CaScSe2 (R-3m), (10-10) surface, 6.8 Å film; HSE06 (remark: doubtful: it includes the strain energy of another functional's geometry); surface energy: 0.96 J/m²
In7Mg2Ba3 (C2/m), neutral vacant In site (Va(In)) (7-fold site), 36-atom cell; r²SCAN; mean outward shift of the defect site's first shell of neighbours: -0.037 Å; largest shift of a host atom: 0.151 Å
ordered Hf0.5Ti0.5B2 (I-4m2), (100)-oriented surface, 8.0 Å film; HSE03 (remark: doubtful: it includes the strain energy of another functional's geometry); surface energy: 3.91 J/m²
CaCuPtGe2 (I-4m2), Na substituting for Ca, 1 in 5; r²SCAN; lattice constant a: 4.210 Å; lattice constant c: 10.21 Å; mean distance from the doped site to its 16 nearest neighbours: 3.272 Å; change in volume per atom: -0.204 %
CuSr2F6 (Cmce); MS0; largest spin moment on one atom: 0.779 μB
AlGa3P3Sb (P3m1), Ni atom occupying a Ga lattice site (Ni(Ga)) (site 2 of 6), 1 in 18; r2SCAN+rVV10 (remark: doubtful); net spin moment of the cell: 1 μB
Rb3NaRu2O8 (P-3m1), neutral Ru vacancy, 42-atom cell; GGA-PBEsol; net spin moment of the cell: 16 μB; largest spin moment on one atom: 1.502 μB
LaIrRhSb2 (P4/nmm), (100) surface, 6.8 Å film; vdW-DF-cx; work function: 3.89 eV
Al2Ta2Hf, (100) surface slab, about 11 Å thick (on the ordered crystal's own axes), with In for the outermost Al; LDA; density of states within about 0.2 eV of the Fermi level: 0.960 states/eV per atom
Ti5Sb (Cmmm), (010)-oriented surface, 13.0 Å film; GGA-PBEsol; density of states within about 0.2 eV of the Fermi level: 1.591 states/eV per atom
SnPbSSe (R-3m); r²SCAN; formation energy: -0.54 eV per atom
Ge2SbTe4 (C2/m), (110)-oriented surface, 3.9 Å film; HSE06 (remark: doubtful: it includes the strain energy of another functional's geometry); surface energy: 0.18 J/m²
Al9Ni4Co2 (R3); MEAM (force field); transverse speed of sound in a polycrystal: 3.466 km/s; elastic Debye temperature: 478.5 K
TaCr3Cu2S8 (P2/m), Al atom occupying a Cr lattice site (Al(Cr)) (site 2 of 2), 1 in 6; HSE06 (remark: not the ground state; doubtful: it includes the strain energy of another functional's geometry); substitution energy: -0.14 eV
Rh2IrTi3 (P4/mmm), Mg atom occupying a Ti lattice site (Mg(Ti)) (next to 4 Ir, 4 Rh and 4 Ti), 1 in 12; r²SCAN; substitution energy: 0.20 eV
HgCaI2 (R-3m); r2SCAN+SOC; electron effective mass: 0.94 electron masses
Mg14NbBi (P-6m2), neutral Mg vacancy (next to 10 Mg and 2 Nb), 48-atom cell, from the pure elements; GGA-PBEsol; formation energy: 1.33 eV
WIr3ZrHf (R3m); RPA@r2SCAN; formation energy: -0.63 eV per atom
TaCs2Br6 (Fm-3m), neutral vacant Cs site (Va(Cs)), 36-atom cell; GGA-PBEsol; density of states within about 0.4 eV of the Fermi level: 0.751 states/eV per atom
AuPt6Cr (P4/mmm), Zn atom occupying a Pt lattice site (Zn(Pt)) (next to 4 Au and 8 Pt), 1 in 24; GGA-PBEsol; substitution energy: -0.97 eV
ordered Cu4Sn0.5Ge0.5 (P422); GGA-PBEsol (remark: doubtful: the cell and its end members may not have kept one structure); energy of mixing from Cu4Ge and Cu4Sn in the P4/nbm structure: 16.93 meV/atom
InLa3O6 (Cmc21), Pb atom occupying an In lattice site (Pb(In)), 1 in 4; vdW-DF-cx; net spin moment of the cell: 1 μB; largest spin moment on one atom: 0.265 μB
Cd2Mg2Se3Te (C2); r²SCAN; formation energy: -1.03 eV per atom
MoCr (Cmmm), (010) surface, 8.5 Å film; LDA; calculated band gap: 0.00 eV